Computed values

[r2SCAN+rVV10] orthorhombic Sb₃Te (Pmm2): free-carrier plasma energy without interband screening = 7.53 eV, minimum unscreened ħω_p over polarizations = 6.31 eV, energy of the lowest plasmon mode = 5.31 eV, LSPR quality factor −ε′/ε″ (λ = 633 nm) = 1.7, opaque-surface solar absorptance α_sol = 15 %, fraction of daylight transmitted by a 10-nm-thick film = 17 %
[DFT (r2SCAN)] Ba2CaPt7B2 (R-3m): free-carrier plasma energy without interband screening = 2.86 eV, minimum unscreened ħω_p over polarizations = 2.08 eV, energy of the lowest plasmon mode = 23.21 eV, LSPR quality factor −ε′/ε″ (λ = 633 nm) = 0.28, opaque-surface solar absorptance α_sol = 43 %, fraction of daylight transmitted by a 10-nm-thick film = 31 %
[DFT (r2SCAN)] monoclinic Au-Zn compound Au₇Zn₅ (C2/m): free-carrier plasma energy without interband screening = 7.24 eV, minimum unscreened ħω_p over polarizations = 6.65 eV, LSPR quality factor −ε′/ε″ (λ = 633 nm) = 1.3, opaque-surface solar absorptance α_sol = 20 %, fraction of daylight transmitted by a 10-nm-thick film = 29 %, bandwidth of hyperbolic dispersion = 0.00 eV
[DFT (r2SCAN)] Ti3Mo2Pt (P4/mmm): free-carrier plasma energy without interband screening = 5.03 eV, minimum unscreened ħω_p over polarizations = 4.05 eV, energy of the lowest plasmon mode = 11.11 eV, LSPR quality factor −ε′/ε″ (λ = 633 nm) = 0.34, opaque-surface solar absorptance α_sol = 35 %, fraction of daylight transmitted by a 10-nm-thick film = 21 %
[DFT (r2SCAN)] tetragonal La-Pd-Ga compound La₂PdGa₈ (P4/mmm): free-carrier plasma energy without interband screening = 4.69 eV, minimum unscreened ħω_p over polarizations = 3.21 eV, energy of the lowest plasmon mode = 13.50 eV, LSPR quality factor −ε′/ε″ (λ = 633 nm) = 0.35, opaque-surface solar absorptance α_sol = 30 %, fraction of daylight transmitted by a 10-nm-thick film = 15 %
[DFT (r2SCAN)] tetragonal Pd-Ga compound Pd₈Ga (I4/mmm): free-carrier plasma energy without interband screening = 5.79 eV, minimum unscreened ħω_p over polarizations = 5.57 eV, LSPR quality factor −ε′/ε″ (λ = 633 nm) = 0.79, opaque-surface solar absorptance α_sol = 28 %, fraction of daylight transmitted by a 10-nm-thick film = 26 %, bandwidth of hyperbolic dispersion = 0.00 eV
[DFT (r2SCAN)] tetragonal Ta-Ir-In compound Ta₂Ir₂In (P4/mbm): free-carrier plasma energy without interband screening = 3.81 eV, minimum unscreened ħω_p over polarizations = 3.41 eV, energy of the lowest plasmon mode = 14.87 eV, opaque-surface solar absorptance α_sol = 44 %, fraction of daylight transmitted by a 10-nm-thick film = 15 %, bandwidth of hyperbolic dispersion = 0.00 eV
[r2SCAN+rVV10] rhombohedral La₈AsP₃S₄ (R3̄m): free-carrier plasma energy without interband screening = 4.15 eV, energy of the lowest plasmon mode = 1.56 eV, width Δ(ħω) of the transparency band above the plasmon = 0.51 eV, opaque-surface solar absorptance α_sol = 55 %, fraction of daylight transmitted by a 10-nm-thick film = 72 %, bandwidth of hyperbolic dispersion = 0.00 eV
[DFT (r2SCAN)] Pd2AgAu (I4/mmm): free-carrier plasma energy without interband screening = 5.76 eV, minimum unscreened ħω_p over polarizations = 5.65 eV, energy of the lowest plasmon mode = 22.12 eV, LSPR quality factor −ε′/ε″ (λ = 633 nm) = 0.40, opaque-surface solar absorptance α_sol = 35 %, fraction of daylight transmitted by a 10-nm-thick film = 30 %
[DFT (r2SCAN)] hexagonal calcium gold gallium germanide Ca₃AuGa₃Ge₂ (P6̄2m): free-carrier plasma energy without interband screening = 3.08 eV, minimum unscreened ħω_p over polarizations = 2.97 eV, energy of the lowest plasmon mode = 14.00 eV, opaque-surface solar absorptance α_sol = 43 %, fraction of daylight transmitted by a 10-nm-thick film = 14 %, bandwidth of hyperbolic dispersion = 0.00 eV
[r2SCAN+rVV10] orthorhombic AuBiPb₂Te₂S₃ (Pmmn): free-carrier plasma energy without interband screening = 2.23 eV, minimum unscreened ħω_p over polarizations = 0.13 eV, energy of the lowest plasmon mode = 0.58 eV, interband transition threshold = 0.74 eV, width Δ(ħω) of the transparency band above the plasmon = 0.16 eV, opaque-surface solar absorptance α_sol = 58 %
[DFT (r2SCAN)] tetragonal lanthanum nickel phosphide LaNi₂P₂ (P4/nmm): free-carrier plasma energy without interband screening = 3.72 eV, minimum unscreened ħω_p over polarizations = 2.77 eV, energy of the lowest plasmon mode = 16.43 eV, opaque-surface solar absorptance α_sol = 48 %, fraction of daylight transmitted by a 10-nm-thick film = 31 %, bandwidth of hyperbolic dispersion = 0.00 eV
[DFT (r2SCAN)] YCuGa (P-6m2): free-carrier plasma energy without interband screening = 4.91 eV, minimum unscreened ħω_p over polarizations = 3.88 eV, energy of the lowest plasmon mode = 13.62 eV, LSPR quality factor −ε′/ε″ (λ = 633 nm) = 0.44, opaque-surface solar absorptance α_sol = 41 %, fraction of daylight transmitted by a 10-nm-thick film = 39 %
[DFT (r2SCAN)] tetragonal V-Fe-Al compound VFeAl (I4mm): free-carrier plasma energy without interband screening = 4.12 eV, minimum unscreened ħω_p over polarizations = 3.94 eV, energy of the lowest plasmon mode = 17.81 eV, opaque-surface solar absorptance α_sol = 45 %, fraction of daylight transmitted by a 10-nm-thick film = 21 %, bandwidth of hyperbolic dispersion = 0.00 eV
[DFT (r2SCAN)] orthorhombic Sc-Ga compound ScGa₅ (Cmmm): free-carrier plasma energy without interband screening = 6.73 eV, minimum unscreened ħω_p over polarizations = 6.07 eV, energy of the lowest plasmon mode = 14.26 eV, LSPR quality factor −ε′/ε″ (λ = 633 nm) = 0.66, opaque-surface solar absorptance α_sol = 22 %, fraction of daylight transmitted by a 10-nm-thick film = 10 %
[r2SCAN+U] cubic cobalt palladium oxide Co₂Pd₂O₇ (Fd3̄m): free-carrier plasma energy without interband screening = 1.87 eV, energy of the lowest plasmon mode = 7.36 eV, opaque-surface solar absorptance α_sol = 67 %, fraction of daylight transmitted by a 10-nm-thick film = 64 %, interband ε_2 averaged over 800–2500 nm = 11
[DFT (r2SCAN)] rhombohedral Ca-Pd-In-Al compound CaPd₄In₂Al (R3̄m): free-carrier plasma energy without interband screening = 6.18 eV, minimum unscreened ħω_p over polarizations = 5.09 eV, energy of the lowest plasmon mode = 12.09 eV, LSPR quality factor −ε′/ε″ (λ = 633 nm) = 0.88, opaque-surface solar absorptance α_sol = 30 %, fraction of daylight transmitted by a 10-nm-thick film = 45 %
[r2SCAN+rVV10] orthorhombic ScTeS (Cmcm): free-carrier plasma energy without interband screening = 3.75 eV, minimum unscreened ħω_p over polarizations = 1.42 eV, energy of the lowest plasmon mode = 1.60 eV, width Δ(ħω) of the transparency band above the plasmon = 0.00 eV, opaque-surface solar absorptance α_sol = 63 %, fraction of daylight transmitted by a 10-nm-thick film = 51 %
[DFT (r2SCAN)] monoclinic palladium telluride Pd₇Te₃ (C2/m): free-carrier plasma energy without interband screening = 3.85 eV, minimum unscreened ħω_p over polarizations = 3.07 eV, LSPR quality factor −ε′/ε″ (λ = 633 nm) = 0.29, opaque-surface solar absorptance α_sol = 38 %, fraction of daylight transmitted by a 10-nm-thick film = 27 %, bandwidth of hyperbolic dispersion = 0.00 eV
[DFT (r2SCAN)] monoclinic Pd-Zn compound PdZn (C2/m): free-carrier plasma energy without interband screening = 6.96 eV, minimum unscreened ħω_p over polarizations = 5.98 eV, LSPR quality factor −ε′/ε″ (λ = 633 nm) = 0.65, opaque-surface solar absorptance α_sol = 33 %, fraction of daylight transmitted by a 10-nm-thick film = 35 %, bandwidth of hyperbolic dispersion = 0.00 eV
[DFT (r2SCAN)] tetragonal yttrium osmium silicide YOs₂Si₂ (I4/mmm): free-carrier plasma energy without interband screening = 4.77 eV, minimum unscreened ħω_p over polarizations = 4.37 eV, energy of the lowest plasmon mode = 20.70 eV, opaque-surface solar absorptance α_sol = 48 %, fraction of daylight transmitted by a 10-nm-thick film = 45 %, bandwidth of hyperbolic dispersion = 0.00 eV
[DFT (r2SCAN)] tetragonal Pd-Zn compound PdZn₃ (I4/mmm): free-carrier plasma energy without interband screening = 7.90 eV, minimum unscreened ħω_p over polarizations = 7.29 eV, energy of the lowest plasmon mode = 13.60 eV, LSPR quality factor −ε′/ε″ (λ = 633 nm) = 0.66, opaque-surface solar absorptance α_sol = 24 %, fraction of daylight transmitted by a 10-nm-thick film = 33 %
[r2SCAN+rVV10] monoclinic nickel cobalt telluride NiCoTe₄ (C2/m): free-carrier plasma energy without interband screening = 4.13 eV, minimum unscreened ħω_p over polarizations = 3.06 eV, energy of the lowest plasmon mode = 18.54 eV, LSPR quality factor −ε′/ε″ (λ = 633 nm) = 0.16, opaque-surface solar absorptance α_sol = 42 %, fraction of daylight transmitted by a 10-nm-thick film = 24 %
[r2SCAN+rVV10] monoclinic lanthanum iridium platinum selenide La₄IrPtSe₂ (P2/m): free-carrier plasma energy without interband screening = 3.08 eV, minimum unscreened ħω_p over polarizations = 2.60 eV, energy of the lowest plasmon mode = 11.18 eV, opaque-surface solar absorptance α_sol = 62 %, fraction of daylight transmitted by a 10-nm-thick film = 61 %, bandwidth of hyperbolic dispersion = 0.00 eV
[DFT (r2SCAN)] Y2Pt4AgAl3 (P-4m2): free-carrier plasma energy without interband screening = 4.17 eV, minimum unscreened ħω_p over polarizations = 3.55 eV, energy of the lowest plasmon mode = 13.68 eV, LSPR quality factor −ε′/ε″ (λ = 633 nm) = 0.53, opaque-surface solar absorptance α_sol = 37 %, fraction of daylight transmitted by a 10-nm-thick film = 36 %
[DFT (r2SCAN)] tetragonal Ta-V-Mo compound Ta₄VMo₅ (P4/mmm): free-carrier plasma energy without interband screening = 7.61 eV, minimum unscreened ħω_p over polarizations = 7.15 eV, energy of the lowest plasmon mode = 11.65 eV, LSPR quality factor −ε′/ε″ (λ = 633 nm) = 0.11, opaque-surface solar absorptance α_sol = 34 %, fraction of daylight transmitted by a 10-nm-thick film = 22 %
[DFT (r2SCAN)] Nb4AlC3 (P63/mmc): free-carrier plasma energy without interband screening = 3.06 eV, minimum unscreened ħω_p over polarizations = 2.14 eV, energy of the lowest plasmon mode = 22.31 eV, opaque-surface solar absorptance α_sol = 45 %, fraction of daylight transmitted by a 10-nm-thick film = 15 %, bandwidth of hyperbolic dispersion = 0.00 eV
[DFT (r2SCAN)] monoclinic barium nickel carbide Ba₄Ni₃C₅ (C2/m): free-carrier plasma energy without interband screening = 1.36 eV, minimum unscreened ħω_p over polarizations = 0.70 eV, opaque-surface solar absorptance α_sol = 64 %, fraction of daylight transmitted by a 10-nm-thick film = 45 %, bandwidth of hyperbolic dispersion = 0.00 eV, interband ε_2 averaged over 800–2500 nm = 13
[DFT (r2SCAN)] monoclinic Y₆SiAs₂S₃ (C2/m): free-carrier plasma energy without interband screening = 4.25 eV, minimum unscreened ħω_p over polarizations = 4.18 eV, energy of the lowest plasmon mode = 16.85 eV, opaque-surface solar absorptance α_sol = 61 %, fraction of daylight transmitted by a 10-nm-thick film = 55 %, bandwidth of hyperbolic dispersion = 0.00 eV
[DFT (r2SCAN)] orthorhombic Sc-Pd-Al compound ScPdAl₂ (Cmcm): free-carrier plasma energy without interband screening = 3.98 eV, minimum unscreened ħω_p over polarizations = 3.13 eV, energy of the lowest plasmon mode = 15.38 eV, LSPR quality factor −ε′/ε″ (λ = 633 nm) = 0.17, opaque-surface solar absorptance α_sol = 42 %, fraction of daylight transmitted by a 10-nm-thick film = 27 %
[DFT (r2SCAN)] orthorhombic strontium zinc gallium silicide SrZnGa₂Si (Imm2): free-carrier plasma energy without interband screening = 4.30 eV, minimum unscreened ħω_p over polarizations = 3.06 eV, energy of the lowest plasmon mode = 13.22 eV, opaque-surface solar absorptance α_sol = 43 %, fraction of daylight transmitted by a 10-nm-thick film = 17 %, bandwidth of hyperbolic dispersion = 0.45 eV
[DFT (r2SCAN)] W2RhIr9 (P4/mmm): free-carrier plasma energy without interband screening = 5.18 eV, minimum unscreened ħω_p over polarizations = 3.72 eV, LSPR quality factor −ε′/ε″ (λ = 633 nm) = 0.22, opaque-surface solar absorptance α_sol = 29 %, fraction of daylight transmitted by a 10-nm-thick film = 10 %, bandwidth of hyperbolic dispersion = 0.00 eV